Simulation summary

Compound; Case; Theory; Remark; Result
I in place of one Ti atom in the top plane of the Si/Ti-terminated C54-TiSi2(131) surface; axes a < b < c, I relaxes off the site; RPBE on rescaled rev-vdW-DF2 geometries; "the same calculation in rev-vdW-DF2 missed its lab check on pure metals; metastable, as the impurity lies lower away from the site"; substitution energy of I for Ti (I referenced to gas-phase HI minus ½ H₂, Ti to solid Ti) 0.64 eV
one Ni atom filling a monovacancy 1.8 Å beneath the Rh(100) surface; -; BEEF-vdW on rescaled rev-vdW-DF2 geometries; the same calculation in rev-vdW-DF2 missed its lab check on pure metals; "formation energy of substitutional Ni with respect to elemental solid Rh and ferromagnetic bulk Ni 0.16 eV; energy change on moving the impurity to this site from an equivalent site 3.7 Å below the surface -0.08 eV"
single P_Si defect 4.2 Å beneath the Si-terminated TaSi₂(101̄2) surface; -; r²SCAN+rVV10 on rescaled rev-vdW-DF2 geometries; the same calculation in rev-vdW-DF2 missed its lab check on pure metals; energy change on replacing one silicon atom with phosphorus drawn from gaseous PH₃ less 3/2 H₂, the removed atom going to solid silicon -0.25 eV
Si-terminated IrSi(011) with one Si atom in the surface plane replaced by Pt; axes b < a < c; rev-vdW-DF2; this method missed its lab check on pure metals; substitution energy of Pt for Si relative to bulk Pt and bulk Si 2.04 eV
single Sn_Al defect in the first atomic layer of IrAl(110) (Al/Ir termination); -; r²SCAN+rVV10 on rescaled rev-vdW-DF2 geometries; the same calculation in rev-vdW-DF2 missed its lab check on pure metals; "ΔE_sub for host + α-Sn(s) → Sn-substituted host + Al(s) 0.22 eV; energy change on moving the impurity to this site from an equivalent site 4.4 Å below the surface -2.82 eV"
one I atom filling a monovacancy 1.8 Å beneath the Cu(100) surface; -; BEEF-vdW on rescaled rev-vdW-DF2 geometries; "the same calculation in rev-vdW-DF2 missed its lab check on pure metals; metastable, as the impurity lies over 1 eV lower away from the site"; "substitution energy of I for Cu (I referenced to gas-phase HI minus ½ H₂, Cu to solid Cu) 2.43 eV; energy change on moving the impurity to this site from an equivalent site 5.4 Å below the surface 0.15 eV"
Ru in place of one Si atom in the top plane of the Si-terminated NbSi2(10-12) surface; Ru relaxes off the site; r²SCAN+rVV10 on rescaled rev-vdW-DF2 geometries; the same calculation in rev-vdW-DF2 missed its lab check on pure metals; "substitution energy of Ru for Si relative to bulk Ru and bulk Si 2.00 eV; energy change on moving the impurity to this site from an equivalent site 4.1 Å below the surface 0.04 eV"
RuAl(100) slab with one Ge atom substituted at the Ru site 1.3 Å below its Al-terminated surface; -; BEEF-vdW on rescaled rev-vdW-DF2 geometries; "the same calculation in rev-vdW-DF2 missed its lab check on pure metals; metastable, as the impurity lies lower away from the site"; "substitution energy of Ge for Ru relative to bulk Ge and bulk Ru 1.93 eV; energy change on moving the impurity to this site from an equivalent site 4.3 Å below the surface 0.94 eV"
N_Mo defect at a depth of 0.1 Å in Mo/Si-terminated tetragonal MoSi₂(110); N relaxes off the site; RPBE on rescaled rev-vdW-DF2 geometries; "the same calculation in rev-vdW-DF2 missed its lab check on pure metals; metastable, as the impurity lies over 1 eV lower away from the site"; "energy change on replacing one molybdenum atom with nitrogen drawn from gaseous NH₃ less 3/2 H₂, the removed atom going to solid molybdenum 2.60 eV; energy change on moving the impurity to this site from an equivalent site 4.6 Å below the surface -2.81 eV"
single W_Si defect in the first atomic layer of Ni/Si-terminated NiSi(010); axes b < a < c; RPBE on rescaled rev-vdW-DF2 geometries; the same calculation in rev-vdW-DF2 missed its lab check on pure metals; "substitution energy of W for Si relative to bulk W and bulk Si 2.74 eV; energy change on moving the impurity to this site from an equivalent site 5.0 Å below the surface -0.39 eV"
Ti in place of one N atom 4.8 Å below the N-terminated ε-TaN(10-11) surface; Ti relaxes off the site; rev-vdW-DF2; "this method missed its lab check on pure metals; metastable, as a structure with a displaced host atom lies over 1 eV lower"; substitution energy (Ti taken from solid Ti, N returned to gaseous NH3 minus 3/2 H2) 8.42 eV
O in place of one Ru atom 3.0 Å below the Ru(10-10) surface; O relaxes off the site; BEEF-vdW on rescaled rev-vdW-DF2 geometries; the same calculation in rev-vdW-DF2 missed its lab check on pure metals; "substitution energy ΔE_sub (O reservoir: H₂O gas minus H₂, Ru reservoir: solid Ru) 3.76 eV; energy change on moving the impurity to this site from an equivalent site 4.6 Å below the surface -0.04 eV"
one Ge atom filling a monovacancy 4.6 Å beneath the Mo(100) surface; -; BEEF-vdW on rescaled rev-vdW-DF2 geometries; the same calculation in rev-vdW-DF2 missed its lab check on pure metals; substitution energy of Ge for Mo relative to bulk Ge and bulk Mo 0.45 eV
N in place of one Co atom in the top plane of the ferromagnetic Co(0001) surface; N relaxes off the site; rev-vdW-DF2; "this method missed its lab check on pure metals; metastable, as the impurity lies lower away from the site"; "E_sub (N from NH₃(g) − 3/2 H₂(g), Co to FM bulk Co) 1.89 eV; energy change on moving the impurity to this site from an equivalent site 4.0 Å below the surface -0.80 eV"
one zirconium atom incorporated on the scandium sublattice of Al₃Sc at 0.2 Å below the Al/Sc-terminated (111) face; -; RPBE on rescaled rev-vdW-DF2 geometries; the same calculation in rev-vdW-DF2 missed its lab check on pure metals; "substitution energy of Zr for Sc relative to bulk Zr and bulk Sc -0.27 eV; energy change on moving the impurity to this site from an equivalent site 4.9 Å below the surface -0.03 eV"
O_Si in the topmost plane of tetragonal WSi₂(112) (Si termination); O relaxes off the site; r²SCAN+rVV10 on rescaled rev-vdW-DF2 geometries; the same calculation in rev-vdW-DF2 missed its lab check on pure metals; "substitution energy ΔE_sub (O reservoir: H₂O gas minus H₂, Si reservoir: solid Si) -0.04 eV; energy change on moving the impurity to this site from an equivalent site 4.4 Å below the surface -3.60 eV"
single Cu-for-Al substitution 2.2 Å under the mixed Al–Rh termination of RhAl(110); -; RPBE on rescaled rev-vdW-DF2 geometries; "the same calculation in rev-vdW-DF2 missed its lab check on pure metals; run without spin, though it may be magnetic"; "substitution energy of Cu for Al relative to bulk Cu and bulk Al 1.96 eV; energy change on moving the impurity to this site from an equivalent site 4.3 Å below the surface 0.19 eV"
Ag in place of one Si atom 6.1 Å below the Si-terminated CoSi2(111) surface; -; BEEF-vdW on rescaled rev-vdW-DF2 geometries; "the same calculation in rev-vdW-DF2 missed its lab check on pure metals; the thin clean slab is slightly more stable with its upper planes slid"; substitution energy of Ag for Si relative to bulk Ag and bulk Si 2.32 eV
Mo₃Si(110) slab with one F atom substituted at the Mo site 2.4 Å below its Si-terminated surface; -; r²SCAN+rVV10 on rescaled rev-vdW-DF2 geometries; the same calculation in rev-vdW-DF2 missed its lab check on pure metals; "substitution energy of F for Mo (F referenced to gas-phase HF minus ½ H₂, Mo to solid Mo) 3.26 eV; energy change on moving the impurity to this site from an equivalent site 4.1 Å below the surface -0.23 eV"
substitutional S at a lattice site 4.0 Å below the ferromagnetic Ni(111) surface; -; BEEF-vdW on rescaled rev-vdW-DF2 geometries; the same calculation in rev-vdW-DF2 missed its lab check on pure metals; substitution energy E_sub with μ_S = E(H₂S) − E(H₂) in the gas phase and μ_Ni from FM bulk Ni 0.60 eV
one antimony atom incorporated on the nickel sublattice of NiAl at 2.1 Å below the Al/Ni-terminated (110) face; -; rev-vdW-DF2; "this method missed its lab check on pure metals; metastable, as a structure with a displaced host atom lies over 1 eV lower"; "E_sub (Sb from SbH₃(g) − 3/2 H₂(g), Ni to FM bulk Ni) 1.71 eV; energy change on moving the impurity to this site from an equivalent site 4.2 Å below the surface -0.96 eV"
Al-terminated Al₃Ta(110) with one Al atom in the surface plane replaced by Hf; -; BEEF-vdW on rescaled rev-vdW-DF2 geometries; the same calculation in rev-vdW-DF2 missed its lab check on pure metals; "substitution energy of Hf for Al relative to bulk Hf and bulk Al 1.31 eV; energy change on moving the impurity to this site from an equivalent site 5.3 Å below the surface 0.03 eV"
single Ti-for-Co substitution 0.9 Å under the mixed Co–Si termination of CoSi(100); -; BEEF-vdW on rescaled rev-vdW-DF2 geometries; "the same calculation in rev-vdW-DF2 missed its lab check on pure metals; the clean slab may be magnetic"; incorporation energy of Ti in place of Co with respect to crystalline Ti and ferromagnetic crystalline Co 0.13 eV
substitutional Br atom in the topmost atomic layer of the stepped Ir(211) surface; Br relaxes off the site; RPBE on rescaled rev-vdW-DF2 geometries; the same calculation in rev-vdW-DF2 missed its lab check on pure metals; "substitution energy of Br for Ir (Br referenced to gas-phase HBr minus ½ H₂, Ir to solid Ir) -0.91 eV; energy change on moving the impurity to this site from an equivalent site 4.6 Å below the surface -6.30 eV"